First-principles data

monoclinic Ga<sub>2</sub>O<sub>3</sub>, carbon–silicon defect pair (C<sub>O</sub>–Si<sub>Ga</sub>), charge -1, at a 4-fold site of O and a 4-fold site of Ga, Cs symmetry, atom: the defect's C, with 1 Si and 3 Ga as neighbours by r2SCAN → on-site IFC along the stiffest principal axis (rest of the lattice fixed) 38.2 eV/Å², middle eigenvalue of the on-site force-constant matrix with all other atoms held fixed 20.9 eV/Å², on-site IFC (softest axis, other atoms fixed) 17.2 eV/Å²
wurtzite AlN, calcium–hydrogen defect pair (Ca<sub>Al</sub>–H<sub>i</sub>), charge 0, Cs symmetry, atom: the defect's H, with 1 N as neighbours by r2SCAN → on-site IFC along the stiffest principal axis (rest of the lattice fixed) 39.6 eV/Å², middle eigenvalue of the on-site force-constant matrix with all other atoms held fixed 3.82 eV/Å², on-site IFC (softest axis, other atoms fixed) 3.40 eV/Å², H − D isotopic difference in harmonic zero-point vibrational energy (ZPVE) 93 meV